First-principles data

Within r²SCAN, O₆Pb₂TiW (space group C2/m, monoclinic) is found to have an average nearest-neighbor distance at the 12-coordinate Pb site of 2.811 Å.

Pb2MgMoO6 (space group C2/m) was studied in GGA-PBEsol, where its average nearest-neighbor distance at the 12-coordinate Pb site equals 2.814 Å.